Compound	System	Functional	Remark	Result
[TiO(C₂H₃O₂)(OH)₂(H₂O)₂]⁻ anion in water	distorted octahedral, singlet, ligand bound by 1 carboxyl O; ligand, in any protonation state: acetate	ωB97M-V/SMD//B3LYP-D4 with no outer waters	-	HOMO eigenvalue -10.209 eV; LUMO level (possibly a diffuse orbital) 0.775 eV; continuum solvation energy -334.0 kJ/mol; dipole moment relative to the centre of mass 10.68 D
OH-terminated amorphous TiO₂ (4.1 OH nm⁻²)	reaction [C6H6N]* + MoCl5 → Cl* + [C6H6N]MoCl4 at a full inhibitor layer of aniline (bound by aniline + OH* → C6H6N* + H2O; 2.7 per nm²), 10 Pa gas pressure, 1.46 nm² cell	transition-state theory on r2SCAN+rVV10	not checked against measurements; from a constrained structure, not a true saddle; one patch of a glass that a learned potential made; the products lie above the transition state; with estimated vibrations	decadic logarithm of the reaction probability per incident molecule at 400 °C 0.0
monoclinic zirconia	silicon dopant on a zirconium site, most stable configuration of each charge state	DFT-HSE06	the supercell may bias an open shell's anisotropy; not checked against measurements	strain derivative of the defect formation energy, dE_f/dε, for biaxial tension in the (001) plane, q = +1, E_F at the VBM 186 meV/%; formation energy change per unit tensile strain under [100] uniaxial stress, q = +1, E_F at the valence band maximum -35 meV/%
a-InGaZnO₄ at a low density of 5.24 g/cm³	Ga atom (bonded to 4 O; 3.92 Å from the defect) at an O vacancy holding one H (charge +1; as H on metal; the missing O was bonded to 2 In and 2 Zn; nearest metals In at 2.0 Å, Zn at 2.2 Å, In at 2.2 Å, Zn at 2.3 Å and Ga at 3.4 Å)	LAK on r2SCAN geometries	such values missed their lab check; a learned potential made the glass	C_Q (e²qQ/h) of ⁷¹Ga 19.1 MHz